Cu [Fm-3m], free-standing 0.76 nm thick (110) film, 6 atomic layers, with 5.5 Cl atoms/nm² adsorbed in an ordered layer on the top face, 300 K, current along [1-10] by PBEsol on rescaled r²SCAN geometries (remark: not checked against measurements) -> ballistic conductance per width 8.00 G₀/nm, ballistic conductance per cross-sectional area 0.820 ×10¹⁵ S/m², ratio to the bulk's ballistic conductance per area 0.693, ratio to the bulk's conductivity (at the same constant relaxation time) 0.530, ratio to the clean film's ballistic conductance (along the same crystal direction) 0.609
Zn-Si co-doped wurtzite AlN with 16.7% Zn and 16.7% Si on the cation sites, (0001) film, +3% epitaxial strain, one Al32Zn8Si8N48 SQS supercell, single-domain state by DFT (PBEsol) (remark: not checked against measurements) -> piezoelectric constant e33 1.86 C/m², piezoelectric constant e31 -0.35 C/m², piezoelectric constant e15 -0.15 C/m², piezoelectric constant e31,f of a clamped film -1.00 C/m²
gas-phase reaction Zn(vinyl)Cl → ZnCl + vinyl by ωB97M-V//PBE0-D3(BJ) in PySCF (remark: not checked against measurements) -> bond dissociation enthalpy at 298 K 336.1 kJ/mol
HfO2(001) (monoclinic, clean surface), O atom (bonded to H and C, and to 2 Hf of the surface; donating an H bond to O) of intact adsorbed EtOH, surface concentration Γ = 0.95 nm⁻² by r²SCAN ΔSCF on r²SCAN+rVV10 geometries (remark: not checked against measurements; the surface is metastable, as it has a lower form; at best metastable, as a reacted form is lower) -> core-level O 1s binding-energy shift (relative to O bonded to H and C in gaseous EtOH) 0.59 eV, initial-state part of the O 1s shift (relative to O bonded to H and C in gaseous EtOH) 2.84 eV, final-state (screening) part of the O 1s shift (relative to O bonded to H and C in gaseous EtOH) -2.25 eV
adsorbate-free wurtzite ZnO(10-10), reaction ZnCl2(py)* + pyridine(g) → ZnCl2(py)2* (py = pyridine) at a top Zn atom (originally bonded to 3 O), lateral cell area of 1.34 nm² by r²SCAN+rVV10 (remark: not checked against measurements; a state may be metastable) -> reaction energy of the ligand's uptake -1.01 eV
monoclinic Al7ScN8 [Cm], interstitial Co, ordered compound, μi set to the pure elements by hybrid DFT (HSE06) (remark: a lower state may be missing; a hybrid suits this metal reservoir poorly; not checked against measurements) -> formation energy with Fermi level in mid gap 3.44 eV, most stable charge with Fermi level in mid gap 1 e, formation energy with Fermi level at valence band top (charge +3) -2.15 eV, formation energy with Fermi level at valence band top (charge +2) -1.20 eV, formation energy with Fermi level at valence band top (charge +1) 0.75 eV, formation energy with Fermi level at valence band top (charge 0) 4.61 eV
α-cristobalite SiO2(101) slab with single (Q3) silanols at a coverage of 4.9 nm⁻², adsorbed product of the step O-H* + WCl5 → O-WCl4* + HCl, surface concentration Γ = 0.61 nm⁻² by r²SCAN on r²SCAN+rVV10 geometries (remark: the product may have lower forms) -> shift of the vacuum level by the adsorbate (relative to the adsorbate-free surface) 0.07 eV
cubic titanium carbide (TiC) [Fm-3m] by RPBE on rescaled r²SCAN geometries -> formation energy -0.87 eV/atom; vs measured: formation enthalpy -183.7 kJ/mol (298 K, composition close to stoichiometric)
gaseous TeF, name: tellurium monofluoride by CCSD(T)//ωB97X-D3(BJ) -> adiabatic electron affinity 2.13 eV
underdense amorphous InGaZnO4 of density 4.75 g/cm³, O atom (bonded to 1 In, 1 Ga and 1 Zn; 3.86 Å from the defect) at an O vacancy holding one H (charge -1; as H on metal; the missing O was bonded to 2 In, 1 Ga and 1 Zn; nearest metals Ga at 1.7 Å, Zn at 2.6 Å, In at 2.6 Å, In at 3.0 Å and Zn at 3.4 Å) by HSE06 on r²SCAN geometries (remark: such values missed their lab check; a learned potential made the glass; it may ionize in a larger cell; metals trap two of the electrons, and in HSE06 such forms are almost never as stable as charge +1; includes a lasting rearrangement of the glass) -> quadrupole coupling C_Q of ¹⁷O 5.38 MHz
an isolated pair of neutral Si and Au atoms, lowest electronic state found, relative to the separate atoms by scalar-relativistic ωB97M-V (remark: not checked against measurements) -> interaction energy (1.2 Å apart) 48.98 eV, interaction energy (1.3 Å apart) 30.08 eV, interaction energy (1.4 Å apart) 17.99 eV, interaction energy (1.5 Å apart) 10.17 eV, interaction energy (1.6 Å apart) 5.077 eV, interaction energy (1.8 Å apart) -0.300 eV
bare Cu(111) surface relative to amorphous Ta2O5 with 4.7 OH nm⁻², initial uptake of HfCl4 after the inhibitor trimethoxy(propyl)silane (100 Pa; a full layer wherever it stays), precursor partial pressure 10 Pa by transition-state theory on rev-vdW-DF2//r²SCAN+rVV10 (no better than guessing on published processes) (remark: this method missed its lab check on sticking probabilities; first steps on ideal surfaces, not a film's selectivity; one patch of a glass that a learned potential made; the limits are for a further step that takes 1 s or no time; the slab has a lower form; this approach missed its lab check on selectivity; uptake on Ta2O5 may be too high) -> lower limit of log10 of the uptake rate on Cu(111) over that on Ta2O5 (150 °C) -8.8, lower limit of log10 of the uptake rate on Cu(111) over that on Ta2O5 (250 °C) -10.2, upper limit of log10 of the uptake rate on Cu(111) over that on Ta2O5 (150 °C) 0.0, upper limit of log10 of the uptake rate on Cu(111) over that on Ta2O5 (250 °C) 0.0
diamond cubic silicon [Fd-3m], complex of a substitutional B dopant and interstitial Ni, μ_tot(q = 0) = 1 μB, μ_tot(q = -1) = 0 μB by DFT (r2SCAN) (remark: the carrier changes its orbital on the way; one vibration describes it poorly; from an extrapolated curve; such barriers missed their lab check, and real ones can be far lower) -> Marcus capture barrier (hole capture at charge -1) 0.00 eV
organosilicate glass (SiCOH) with two methyl groups to three Si (modelled as Si27C18O45H54), reaction Si-CH3 + HBr → Si-Br + CH4 of one molecule with one Si-CH3 bond, at one 1.85 Å bond picked as typical, with the attacked Si bonded to 3 O and 1 C, and the leaving C to 3 H and 1 Si at angles of 108°, 112° and 113° to the bond by PBE0-D3(BJ) on r²SCAN+rVV10 geometries (remark: the glass is a bond-switching model; a higher saddle may lie on the way) -> theoretical gap of the cell at Γ (at the transition state) 5.31 eV
HfAl [Cmcm], 0.2 at.% excess Hf by r²SCAN + dilute-defect thermodynamics (remark: this method missed its lab check on diffusion in compounds; a lower path may exist) -> effective activation energy at 300 °C of diffusion by the Al antisite-vacancy pair, formation plus migration (along a) 7.94 eV, effective activation energy at 300 °C of diffusion by the divacancy, formation plus migration (along a) 5.54 eV
3C-SiC (space group F-43m) doped with 1.5×10²¹ cm⁻³ Te occupying 3.12% of the Si sites, periodic doping, neutral charge state, lattice vectors held at pristine r2SCAN values, -43m symmetry at the dopant, SOC off by LAK on r²SCAN geometries (remark: the same calculation in HSE06 missed its lab check; another form is close in energy, and other methods may prefer it) -> theoretical change in the band gap (undoped host with as many electrons in jellium) -0.103 eV, optical effective mass (undoped host with as many electrons in jellium) 0.414 m_e, unscreened plasma energy (undoped host with as many electrons in jellium) 3.17 eV
gaseous WCl4Br, name: bromotetrachlorotungsten by ωB97X-D3(BJ) -> shortest W-Cl distance (center to ligand) 2.227 Å, longest W-Cl distance (center to ligand) 2.298 Å, W-Br distance 2.376 Å, smallest Br-W-Cl angle 89 degrees, largest Br-W-Cl angle 117 degrees, smallest Cl-W-Cl angle 90 degrees
Nb in place of Hf at the 180° domain wall on (010) in polar orthorhombic (Pca21) HfO2, with the tetragonal pattern kept and the polar layers in register, charge +1, defect at (0, 0, 0) of the non-polar parent's cell, one defect per 53 Å² of wall, wall moving with oxygen staying in its cation tetrahedron by HSE06 on r²SCAN+rVV10 geometries (remark: not checked against measurements; uncorrected for its images' field, which can attract the wall) -> barrier for the wall to step through the defect (easier direction) 0.329 eV, barrier for the wall to step through the defect (harder direction) 0.384 eV, highest overall climb for the wall to pass the defect (easier direction) 0.507 eV, highest overall climb for the wall to pass the defect (harder direction) 0.508 eV
neutral Sn atom interacting with a second neutral Sn atom in vacuum, lowest-energy state found, with respect to the isolated atoms by scalar-relativistic Hartree-Fock (remark: not checked against measurements) -> interaction energy (0.8 Å apart) 719.7 eV, interaction energy (0.9 Å apart) 462.3 eV, interaction energy (1 Å apart) 295.9 eV, interaction energy (1.1 Å apart) 188.1 eV, interaction energy (1.2 Å apart) 120.4 eV, interaction energy (1.3 Å apart) 78.15 eV
the gas-phase dissociative electron attachment e⁻ + Ti(SiCl3)Cl3 → Ti(SiCl3)Cl2 + Cl⁻ by r²SCAN-D4//ωB97X-D3(BJ) (remark: not checked against measurements) -> thermochemical threshold energy at 0 K 0.41 eV
reaction IrF(CO)3(g) → Ir(CO)3(g) + F(g) by B2GP-PLYP-D3(BJ)//ωB97X-D3(BJ) (remark: not checked against measurements) -> bond dissociation energy at 0 K 4.64 eV
C [Fd-3m], Y on C's site, in its lowest form at each charge by hybrid DFT (HSE06) (remark: the spin is unsure) -> relaxation volume (charge +1, Fermi level at the valence band top) 16.6 Å³, relaxation volume (charge +1, Fermi level at the conduction band bottom) 17.5 Å³, slope of the formation energy with tensile biaxial strain in the (001) plane (charge +1, Fermi level at the valence band top, minimum over orientations) -868 meV/%, slope of the formation energy with tensile biaxial strain in the (001) plane (charge +1, Fermi level at the valence band top, maximum over orientations) -853 meV/%, slope of the formation energy with tensile strain under uniaxial stress along [110] (charge +1, Fermi level at the valence band top, minimum over orientations) -579 meV/%, slope of the formation energy with tensile strain under uniaxial stress along [110] (charge +1, Fermi level at the valence band top, maximum over orientations) -280 meV/%
untwisted (0°) InSe bilayer with AbbA BccB interlayer registry, +2% in-plane biaxial strain, sites labeled bottom to top, uppercase for anions and lowercase for cations by r²SCAN+rVV10 (remark: not checked against measurements) -> interlayer spacing between the facing atomic planes 3.080 Å, electrostatic potential step (vacuum above minus below) 9.9 mV, interlayer shear mode of rigid layers 13.5 cm-1, interlayer breathing mode of rigid layers 23.1 cm-1, mean electrostatic potential at the upper layer's atoms minus the lower's 8.7 mV, electron transfer from the lower layer to the upper 0.15 ×10¹² cm⁻²
RuTi [Pm-3m], Mo migration by the vacancy mechanism, on Ti's site, paired with a vacancy of Ti by optB86b-vdW on r²SCAN geometries (remark: not checked against measurements; activation energies built on it missed their lab check) -> migration barrier (in all three dimensions) 3.09 eV, top of the highest hop in which the guest moves (above the lowest guest-vacancy pair) 3.09 eV